Computed values

* H interstitial near the Si(110) interface with SiO2, bonded to 1 O (charge +1) or 1 Si (charge -1), 0.0 Å into Si from interface 2: TASK (remark: one site in one model; its depth differs with its charge; the same calculation in HSE06 missed its lab check) Et − Ev (+1/-1), Si 0.46 eV